At the ωB97M-V//ωB97X-D3(BJ) level, O atom elimination from NbO2(OH) upon gas-phase electron capture to leave the NbO(OH)⁻ anion (remark: not checked against measurements; a ground state's spin is unsure) shows a minimum energy thermochemically required for the reaction at 0 K of 5.62 eV.
At the r²SCAN-D4//ωB97X-D3(BJ) level, the gas-phase dissociative electron attachment e⁻ + HfCpMe2 → HfMe2 + Cp⁻ (remark: not checked against measurements; the spin-orbit correction may lower a closed shell slightly too much) shows a minimum energy thermochemically required for the reaction at 0 K of 2.73 eV.
According to PBE0-D3(BJ)//ωB97X-D3(BJ), the gas-phase dissociative ionization e⁻ + ScH(vinyl)2 → ScH(vinyl) + C2H3⁺ + 2 e⁻ (remark: not checked against measurements) has a minimum energy thermochemically required for the reaction at 0 K of 12.16 eV.
At the r²SCAN-D4//ωB97X-D3(BJ) level, the gas-phase dissociative ionization e⁻ + ZnCl(StBu) → Zn(StBu) + Cl⁺ + 2 e⁻ (remark: not checked against measurements) shows a minimum energy thermochemically required for the reaction at 0 K of 17.51 eV.
At the r²SCAN-D4//ωB97X-D3(BJ) level, F atom elimination from TaHF2 upon gas-phase electron capture to leave the TaHF⁻ anion (remark: not checked against measurements; a ground state's spin is unsure) shows a minimum energy thermochemically required for the reaction at 0 K of 6.12 eV.
According to B2GP-PLYP-D3(BJ)//ωB97X-D3(BJ), the gas-phase dissociative ionization e⁻ + MeCHO → HCO⁺ + CH3 + 2 e⁻ (parent molecule: acetaldehyde) (remark: this method's mean absolute error is over its lab check's limit) has a minimum energy thermochemically required for the reaction at 0 K of 11.66 eV.
According to B2GP-PLYP-D3(BJ)//ωB97X-D3(BJ), the gas-phase ion-pair formation e⁻ + WOCl4(OMe2) → WOCl4⁻ + Me2O⁺ + e⁻ (remark: not checked against measurements) has a minimum energy thermochemically required for the reaction at 0 K of 7.12 eV.
According to r²SCAN-D4//ωB97X-D3(BJ), the appearance of F⁺ from gaseous NbF5 under electron impact (co-products: NbF4 + 2 e⁻) (remark: not checked against measurements) has a minimum energy thermochemically required for the reaction at 0 K of 23.04 eV.